{"compound": "InGaNSb", "space_group": "Pm, no. 6", "method": "PET-OMAD-S (machine-learned potential)", "volume [Å³ per atom]": 21.8}